elementary step SiH(CH₃)₂* + * → SiHCH₃* + CH₃* on Pt(111) by rev-vdW-DF2 (remark: an earlier saddle may be higher; a reactant or product has no intact minimum; further bonds break past the saddle) → dTS(Si-C), breaking bond 2.72 angstrom, imaginary frequency of the transition state (magnitude, rigid slab) 37 cm⁻¹, net Bader charge of the adsorbate at the transition state 1.05 e, zero-point energy contribution to the forward activation barrier -0.01 eV